DFT results

amorphous SiO2 with 4.1 OH per nm², reaction [C5H9O2]* + Mo(CO)6 → [C5H9O2]Mo(CO)5* + CO at a full inhibitor layer of pivalic acid (bound by tBuCOOH + OH* → C5H9O2* + H2O; 2.8 per nm²), less one molecule per cell,, 1.45 nm² cell by optB88-vdW//r²SCAN+rVV10 (remark: not checked against measurements; an unconfirmed saddle; one patch of a glass that a learned potential made; the slab has a lower form) -> transition-state level, with the zero of energy at the separated reactants 0.43 eV, barrier height measured from the adsorbed state 1.35 eV
clean (0001) surface of ruthenium, reaction Ru(tmm)(CO)3 → C7H5O3Ru* + H* (by C-H scission; Ru(tmm)(CO)3 = tricarbonyl(trimethylenemethane)ruthenium) at a full inhibitor layer of trimethoxy(propyl)silane (bound by Si(nPr)(OMe)3 → SiC6H15O3* + ½ H2; 1.9 per nm²), 1.57 nm² of surface per supercell by r²SCAN+rVV10 (remark: not checked against measurements; an unconfirmed saddle; the inhibitors move aside, over an unknown barrier) -> transition-state level, with the zero of energy at the separated reactants 0.14 eV, barrier height measured from the adsorbed state 0.69 eV, shift of the transition-state energy by the inhibitor, inhibited less uninhibited surface, each at its best site 3.77 eV
clean (110) surface of tungsten, reaction MoOF4 → MoF4* + O* at a full inhibitor layer of bis(dimethylamino)dimethylsilane (bound by SiMe2(NMe2)2 → SiC4H12N* + C2H6N*; 1.3 per nm²), 1.48 nm² of surface per supercell by optB88-vdW//r²SCAN+rVV10 (remark: not checked against measurements; from a constrained structure, not a true saddle; the top may be a constrained point on the way into the layer) -> transition-state level, with the zero of energy at the separated reactants -1.26 eV, shift of the transition-state energy by the inhibitor, inhibited less uninhibited surface, each at its best site 2.37 eV
a-Si3N4 slab terminated by NH2 (4.3 nm⁻²) and NH (4.3 nm⁻²), reaction WF6 → WF5* + F* at a full inhibitor layer of acetylacetone (enol) (bound by Hacac + NH2* → C5H7O2* + NH3; 3.4 per nm²), less one molecule per cell,, 1.16 nm² of surface per supercell by optB88-vdW//r²SCAN+rVV10 (remark: not checked against measurements; an unconfirmed saddle; its edge-sharing tetrahedra may be unusually reactive; one patch of a glass that a learned potential made; the slab has a lower form) -> transition-state level, with the zero of energy at the separated reactants 1.07 eV, barrier height measured from the adsorbed state 1.67 eV, shift of the transition-state energy by the inhibitor, inhibited less uninhibited surface, each at its best site 1.54 eV
amorphous Al2O3 with 7.2 OH/nm², reaction O-H* + WF6 → O-WF5* + HF at a full inhibitor layer of bis(dimethylamino)dimethylsilane (bound by SiMe2(NMe2)2 + H* → SiC4H12N* + C2H7N; 1.8 per nm²), 1.11 nm² of surface per supercell by r²SCAN+rVV10 (remark: not checked against measurements; one patch of a glass that a learned potential made; the slab has a lower form; the top may be a constrained point on the way into the layer) -> transition-state level, with the zero of energy at the separated reactants 0.03 eV, shift of the transition-state energy by the inhibitor, inhibited less uninhibited surface, each at its best site 0.75 eV
TiN(111), with a full layer of O in the places of the next N, and H on one O in three, carrying the product of O-H* + MoO2Cl2 → O-MoO2Cl* + HCl, reaction MoO2Cl* + H2 → (MoO2Cl·H2)* (with its H-H bond parted), 0.93 nm² of surface per supercell by r²SCAN+rVV10 (remark: not checked against measurements; other bonds change too) -> transition-state level, with the zero of energy at the separated reactants 1.78 eV, largest Ea from a path minimum 1.97 eV, annealed-surface reaction energy, separated reactants to adsorbed products -1.60 eV
clean (110) surface of molybdenum, reaction [C6H5N]H* + Mo(NMe2)4 → [C6H5N]Mo(NMe2)3* + HNMe2 (Mo(NMe2)4 = tetrakis(dimethylamido)molybdenum) at a full inhibitor layer of aniline (bound by aniline → C6H6N* + ½ H2; 2.6 per nm²), less one molecule per cell,, 1.54 nm² of surface per supercell by r²SCAN+rVV10 (remark: not checked against measurements; an unconfirmed saddle) -> transition-state level, with the zero of energy at the separated reactants -0.75 eV
amorphous HfO2 with 6.7 OH/nm², reaction [C2H3O2]* + HfCp2Cl2 → Cl* + [C2H3O2]Hf(C5H5)2Cl* (HfCp2Cl2 = dichlorobis(cyclopentadienyl)hafnium) at a full inhibitor layer of acetic acid (bound by AcOH + OH* → C2H3O2* + H2O; 6.7 per nm²), 1.19 nm² of surface per supercell by ωB97M-V//r²SCAN+rVV10 (remark: not checked against measurements; a higher saddle may lie on the way; an unconfirmed saddle; one patch of a glass that a learned potential made) -> transition-state level, with the zero of energy at the separated reactants 0.30 eV, barrier height measured from the adsorbed state 1.36 eV
clean (111) surface of copper, reaction CoCp2 → Co(C5H5)* + C5H5* (CoCp2 = bis(cyclopentadienyl)cobalt) at a full inhibitor layer of butanethiol (bound by BuSH → C4H9S* + ½ H2; 6.1 per nm²), 1.48 nm² of surface per supercell by r²SCAN+rVV10 (remark: not checked against measurements; a surface atom is drawn up, over an unknown barrier; from a constrained structure, not a true saddle) -> transition-state level, with the zero of energy at the separated reactants 3.12 eV, barrier height measured from the adsorbed state 3.45 eV, shift of the transition-state energy by the inhibitor, inhibited less uninhibited surface, each at its best site 2.97 eV